Density: calculated and measured

erbium aluminum garnet (Er3Al5O12)
- calculated, DFT (r2SCAN): 6.48 g/cm³
- calculated, PBE0: 6.48 g/cm³
- calculated, r²SCANh: 6.52 g/cm³
- measured: 6.397 g/cm³ (garnet)

Cs2Zn(SO4)2·6H2O Tutton's salt
- calculated, DFT (r2SCAN): 2.9 g/cm³
- measured: 2.8753 g/cm³ (293 K)

Gd3(BO3)2F3 (C2/c)
- calculated, DFT (r2SCAN): 6.63 g/cm³
- measured: 6.628 g/cm³ (single crystal, 293 K, X-ray density, single-crystal X-ray diffraction)

MgB4O5(OH)4·7H2O (P-1)
- calculated, r²SCAN+rVV10: 1.78 g/cm³
- measured: 1.705 g/cm³ (hungchaoite, X-ray density)
- measured: 1.71 g/cm³ (hungchaoite)
- measured: 1.7 g/cm³ (hungchaoite)